crystal	symmetry	theory	bulk modulus K [GPa]
hexagonal Te2Se	P63mc	r2SCAN+rVV10	28